DFT results

MgO (magnesia), substitutional N on the O site adjacent to substitutional N on the O site, charge +1, spin 1/2, about D2h symmetry, nucleus: O with 6 Mg at 2.06 to 2.15 Å, 3.35 Å from the atom with the most spin, mean of 8 alike by hybrid DFT (HSE06) (remark: this charge is never the stable one) => ¹⁷O principal hyperfine coupling constant (smallest in magnitude) -0.11 MHz, intermediate-magnitude principal value of the ¹⁷O hyperfine tensor -0.14 MHz, ¹⁷O A-tensor eigenvalue of largest magnitude -1.79 MHz, core correction A_1c to the ¹⁷O Fermi-contact hyperfine coupling 0.30 MHz
second transition state in the aqueous cleavage of the Si-N bond of Si(SiH3)2(NH2)-NHSiH3 (a cluster model of silicon-rich nitride) by H3PO4, 3 further explicit waters, etchant at 1 mol/L, associative path; at this point: H transfer by ωB97M-V/SMD//B3LYP-D4 => Si–N(leaving group) Wiberg bond index 0.69, charge of the central Si in Knizia's intrinsic atomic orbital scheme 0.89 e, leaving N atom charge (IAO) -1.04 e
AlH(CH3)2 adsorbed on Al/Sc-terminated Al3Sc(111) precovered with 4.3 N(CH3)2 per nm², 1.16 nm² cell by optB88-vdW//rev-vdW-DF2 (remark: the same calculation in rev-vdW-DF2 missed its lab check on clean surfaces) => adsorption energy ΔE_ads (exothermic negative) -1.69 eV
YAl3N4 (Cm), Gd on Y's site, an ordered alloy, with the pure elements as reservoirs by r²SCAN with HSE06 band edges (remark: the guest's 4f shell is frozen; not checked against measurements) => E_form (E_F at midgap) 0.44 eV, stable charge state q at midgap E_F 0.00 e
aqueous conversion of [Co(C10H13N2O8)(H2O)]⁻ (distorted octahedral, quartet, ligand bound by 2 amine N and 3 carboxyl O, protonated at carboxyl O) to [Co(C10H13N2O8)]⁻ (octahedral, quartet, ligand bound by 2 amine N and 4 carboxyl O, protonated at carboxyl O), balanced by liquid water; ligand, in any protonation state: ethylenediaminetetraacetate by ωB97M-V/SMD//B3LYP-D4 with no outer waters (remark: not checked against measurements) => standard-state Gibbs free energy change (25 °C) -8.4 kJ/mol
H in-diffusion at the Si/Ti-terminated C54-TiSi2(131) surface, axes a < b < c, 1.4 H atoms/nm², from its most stable site up to 2.15 Å deep to that 2.15 to 4.3 Å deep, no tunneling by r²SCAN+rVV10 + harmonic transition-state theory on rescaled rev-vdW-DF2 geometries and vibrations (remark: not checked against measurements) => log₁₀ k (T = 200 °C, k in s⁻¹) 9.4, log₁₀ k (T = 300 °C, k in s⁻¹) 10.1, log₁₀ k (T = 400 °C, k in s⁻¹) 10.6
exchange reaction MoF6(g) + Ga(CH3)3(g) → Mo(CH3)F5(g) + Ga(CH3)2F(g) by ωB97M-V//ωB97X-D3(BJ) (remark: not checked against measurements) => molar reaction enthalpy Δ_rH at T = 298 K -9.6 kJ/mol, reaction Gibbs free energy (T = 100 °C, p = 1 bar) -16.4 kJ/mol, reaction Gibbs free energy (T = 200 °C, p = 1 bar) -18.6 kJ/mol, reaction Gibbs free energy (T = 300 °C, p = 1 bar) -20.8 kJ/mol, reaction Gibbs free energy (T = 400 °C, p = 1 bar) -23.1 kJ/mol
CoCl2(10-14) with one added CoCl2 unit, reaction Co* + 2 Cl* + NH3(g) → CoCl2(NH3)(g) at the added Co atom (originally bonded to 4 Cl), 1.49 nm² cell by r²SCAN+rVV10 (remark: not checked against measurements) => energy change of the overall reaction per etched atom 0.18 eV
bilayer of ZrSSe (S-Zr-Se from the bottom) on ZrSSe (Se-Zr-S from the bottom) sliding from AcB CaB to AcB AbC stacking, sites labeled bottom to top, uppercase for anions and lowercase for cations by r²SCAN+rVV10 (remark: not checked against measurements) => barrier height per unit area along the sliding path 1.018 meV/Å², maximum interfacial shear stress between the sliding layers 237 MPa, C11 component of the monolayer's 2D stiffness tensor 77.6 N/m, C12 component of the monolayer's 2D stiffness tensor 15.5 N/m
aqueous cleavage of the Si-O bond of Si(OH)2-O in the ring Si(OH)2O(SiH2O)4 (a cluster model of SiO2) by H3PO4 with H3O⁺, 3 more waters included explicitly, 1 mol dm⁻³ etchant with its components already associated, proceeds associatively by LC-ωPBE-D3(BJ)/SMD//B3LYP-D4 (remark: this method missed its lab check) => G(reactant complex) − G(separated reactants) at 25 °C 23.1 kJ/mol, ΔG_TS1 relative to the sum of the isolated reactants (Si–O bond making, T = 25 °C) 62.6 kJ/mol, Gibbs free energy of the first intermediate (adduct) relative to the separated reactants at 25 °C 46.9 kJ/mol, Gibbs free energy change from the isolated reactants to the second transition state (hydrogen transfer) at 25 °C 54.7 kJ/mol, free energy of intermediate 2 (an adduct) with respect to the isolated reactants at 25 °C 55.6 kJ/mol, free energy of the product complex with respect to the isolated reactants at 25 °C 33.4 kJ/mol
ZnSe (zinc(II) selenide), substitutional In on the Zn site adjacent to substitutional Cl on the Se site, charge 0, atom: Cl with 3 Zn at 2.37 to 3.02 Å and 1 In at 2.94 Å, part of the defect by r²SCAN ΔSCF (remark: such values missed their lab check, which had only other elements) => Cl 2p binding energy minus that of chlorine substituting for selenium in charge state +1 -1.17 eV, initial-state term of ΔE_B(Cl 2p) (reference: Cl on the Se site, defect charge +1) -1.23 eV, final-state component of the Cl 2p CLS (vs. Cl_Se with q = +1) 0.06 eV
antipolar Pbca-Hf0.5Zr0.5O2 with 12.5% of the host cations replaced by scandium and 3.12% of the oxygen sites left vacant to compensate, +2% biaxial strain relative to the polar phase's (111) plane, lowest-energy orientation for this phase, one Hf14Zr14Sc4O62 SQS cell by DFT (r2SCAN) (remark: not checked against measurements; the polar phase is strongly distorted) => relative energy (polar Pca2_1 film = 0) -4.3 meV per formula unit
amorphous Al2O3 on amorphous InGa3Zn2O8, interstitial O (charge 0; 0.9 Å into the amorphous InGa3Zn2O8 from the interface; nearest its centre are O at 0.0 Å, O at 1.5 Å and Al at 1.9 Å) in a stack by PBEsol on HSE06 geometries (remark: atoms' shifts narrowly missed their lab check; one small model of the interface) => Ga 2p ΔBE due to the defect (initial state, single atom, r = 2.8 Å from the defect centre) 0.17 eV, O 1s ΔBE due to the defect (initial state, single atom, r = 2.9 Å from the defect centre) 0.15 eV, initial-state ΔBE of O 1s induced by the defect, mean of 2 atoms at 3.0 Å from the defect's centre, the 3rd most positive of 3 sorts at that distance -0.08 eV, defect-induced O 1s core-level binding energy shift (initial-state approximation, single atom at 3.0 Å from the defect centre, 2nd highest in value of 3 groups there) -0.03 eV, defect-induced O 1s XPS binding energy shift in the initial-state approximation for the one atom of the highest-valued of 3 types located 3.0 Å from the center of the defect 0.22 eV, Al 2p ΔBE due to the defect (initial state, single atom, r = 3.0 Å from the defect centre) 0.04 eV
α-cristobalite SiO2(101) with 4.9 single silanols per nm², band of the symmetric Hf-N stretch of N bonded to two C and Hf (mixed with the rock of CH3 bonded to N; symmetric N-C stretch of CH3 bonded to N; one mode per cell) at the reacting site after the step La-O-H* + Hf(NMe2)4 → La-O-Hf(NMe2)3* + HNMe2 (earlier: LaCp3 binds at O-H and loses Cp as CpH, then H2O replaces the grafted group's Cp with OH, releasing CpH (twice)), 1.6 nm² cell by rev-vdW-DF2 (remark: other bonds also changed, which the equation doesn't show; the product may have lower forms) => average interatomic distance in the bonds that stretch 2.048 Å
B1 SrO with 4 substitutional Be on the Sr sublattice per 16-formula-unit supercell, one special quasirandom structure, stress-free, space group P1, pseudo-cubic axes ordered a ≤ b ≤ c by DFT-LDA (remark: the same calculation in PBEsol on the r2SCAN+rVV10 structure missed its lab check) => high-frequency dielectric constant along a 3.52, electronic dielectric constant ε_∞ along b 3.58, optical permittivity ε_∞ along c 3.51
Bi/Au(100) (single adatom) by DFT (PBEsol) (remark: the same calculation in r2SCAN+rVV10 missed its lab check on barriers) => hopping diffusion barrier E_hop along the lowest-barrier direction 0.863 eV
reaction Rh(acac)(CO)2* → Rh(acac)(CO)* + CO* on Rh(211) precovered with 7.3 CO per nm², 1.78 nm² cell, acac: acetylacetonate by r²SCAN+rVV10//rev-vdW-DF2 (remark: the same calculation in rev-vdW-DF2 missed its lab check on clean surfaces' barriers; the slab's lower magnetic state isn't used; it binds differently on the clean surface) => difference in gas-referenced transition-state energy between the covered and clean surfaces (covered − clean) 1.72 eV
HBr-covered tetragonal SrTiO3(001), TiO2-terminated, at 5.0 HBr per nm², starting from the bare surface, 1.21 nm² supercell by r²SCAN+rVV10 (remark: a rebuilt layer, which a real surface needn't reach) => Q_Bader (mean) of added Br bound to 1 Ti -0.58 e, mean Br-Ti bond length for added Br bonded to 1 Ti 2.474 Å
system of one N atom and an unsupported 1H-WS2 monolayer with one vacant S site in its upper face by rev-vdW-DF2 on r²SCAN+rVV10 geometries (remark: r2SCAN+rVV10 missed the one such barrier measured; a lower path may be missing; partly strain, at r2SCAN+rVV10's lattice constant) => TS energy for crossing the sheet (free-atom reference) 0.87 eV, relative energy at the transition state for passing through the sheet (reference ½ N2) 5.99 eV, saddle-point energy for passage through the sheet, relative to the pristine-sheet adatom 2.11 eV
SiH3Cl(ad) → SiH2Cl(ad) + H(ad) on Ni/Si-terminated NiSi(111) precovered with CH2CHCH2 at 1.7 × 10¹⁴ cm⁻², supercell area of 1.16 nm² by RPBE//rev-vdW-DF2 (remark: the barrier may be too low, as DFT didn't follow the whole path) => activation energy of the reverse reaction from the separately adsorbed products 1.25 eV, transition-state energy relative to the gas-phase reactant 0.26 eV
the aqueous oxidation of the Ge-Si bond of GeH(SiH3)(OH)-SiH3 (a cluster model of SiGe) by H2SO5, 3 further explicit waters, etchant at 1 mol/L, its parts already together, one-step oxidation by LC-ωPBE-D3(BJ)/SMD//B3LYP-D4 (remark: this method missed its lab check; ωB97M-V's barriers for Ge and SiGe are far above those from measured etch rates) => Δ‡G at 25 °C (greatest increase from the reactants or any preceding local minimum) 95.8 kJ/mol, base-10 logarithm of the per-bond Eyring rate in s⁻¹ at 25 °C and a pre-associated etchant concentration of 1 mol L⁻¹ -4.0
m-ZrO2(-111) fluorinated to 18.0 F per nm², reaction Zr(TMEDA)* + 4 F* → Zr vacancy + ZrF4(TMEDA)(g) (TMEDA = tetramethylethylenediamine) at a top Zr atom (originally bonded to 6 F; already out on the surface, 6.4 Å from its lattice site), reconstructed surface, 1.33 nm² cell by r²SCAN+rVV10 (remark: not checked against measurements; the surface has many rebuilt forms, and lower ones may exist; the surface is metastable, as it has a lower form) => desorption energy of the etching product 3.25 eV
gas-phase oxidative addition NbCp(CO)3 + CH4 → NbH(CH3)Cp(CO)3 by ωB97X-D3(BJ) => ΔS‡ (298 K, 1 bar, singlet path, vs. separated reactants) -140.9 J/(mol K), zero-point vibrational energy contribution to the enthalpy of activation from separated reactants along the singlet path -3.6 kJ/mol
uncovered (0001) face of ruthenium, band of the torsion of CH3 bonded to three Ru (one mode per cell) at the reacting site after the step AlMe2(OiPr) → AlMe(OiPr)* + Me*, 1.0 nm² surface cell by rev-vdW-DF2 (remark: such values missed their lab check in r2SCAN+rVV10; the product may have lower forms) => ν̃_harm 466 cm-1
α-Al2O3 (R-3c), C on O's site next to Ge on Al's site, charge 0, C1 symmetry, local vibrational mode: the only one by PBEsol at r²SCAN's lattice (remark: its lab check passed, but had no case like this) => ν_harm 967 cm-1
HfO2 (Pca21), F on O's site next to N on O's site, charge +1, spin 1/2, on the O site with 3 Hf at a mean 2.10 Å and the O site with 3 Hf at a mean 2.10 Å, about C1 symmetry by PBEsol on HSE06 geometries (remark: the electron may be partly the host's own) => total fluorine spin population 0.00 electrons, total hafnium spin population -0.01 electrons, total nitrogen spin population 0.76 electrons, total oxygen spin population 0.25 electrons
HBr on an a-Ta2O5 surface with an OH density of 4.7 nm⁻², non-dissociative adsorption, θ = 0.79 nm⁻² by r²SCAN+rVV10 (remark: one small patch, and a learned potential made the glass; the surface is metastable, as it has a lower form; at best metastable, as a reacted form is lower in r2SCAN+rVV10) => min. d(H···O), H-bond with the adsorbed molecule's Br-H as the donor 1.73 Å, largest change in d(Br–H) from the free to the adsorbed molecule 0.057 Å
bare GaAs(110), surface As atom (bonded to 3 Ga, and to Si of the adsorbate; 0.4 Å below the adsorbate-free surface's top heavy atom) beside reacted SiHCl3 (split into Cl2HSi (on As) and Cl (on Ga)), coverage 0.74 per nm² by PBEsol ΔSCF on r²SCAN+rVV10 geometries (remark: its lab check passed, but had no case like this; other products may be lower) => As 3d5/2 binding energy shift relative to the substrate peak 0.46 eV
Hf0.5Zr0.5O2 in the polar orthorhombic Pca2_1 phase, (011) epitaxial film, 0% biaxial strain, alloy modeled by one Hf16Zr16O64 SQS, polarization reversal of 32 formula units along the lowest path found without constraints by DFT (PBEsol) (remark: not checked against measurements) => ΔE_sw (switching barrier) 56.0 meV per formula unit
amorphous In-Ga-O with In:Ga = 1:5, O atom (bonded to 3 Ga; 2.50 Å from the defect) at an O vacancy (charge 0; the missing O was bonded to 4 Ga; nearest metals Ga at 1.9 Å, Ga at 1.9 Å, Ga at 2.4 Å, Ga at 2.8 Å and Ga at 3.1 Å) by HSE06 on r²SCAN geometries (remark: such values missed their lab check; a learned potential made the glass; includes a lasting rearrangement of the glass) => ¹⁷O quadrupole coupling constant (C_Q) 5.45 MHz
bare Pd(111), Cl atom (bonded to 3 Pd of the surface) of reacted SiCl4 (split into Cl3Si (on Pd) and Cl (on Pd)), coverage 0.95 per nm² by RPBE ΔSCF on r²SCAN+rVV10 geometries (remark: not checked against measurements; other products may be lower) => Cl 2p3/2 binding energy shift relative to Cl bonded to Si in gas-phase SiCl4 (work function of the adsorbate-free surface added) -3.43 eV
Ru(EtCp)2 adsorbed on Al-terminated RuAl(100) precovered with 13.6 H per nm², 1.61 nm² cell by rev-vdW-DF2 => net adsorbate charge (Bader partitioning of the electron density) -0.05 e, adsorption-induced work function shift Δφ -1.26 eV, maximum harmonic vibrational wavenumber of the adsorbate 3152 cm-1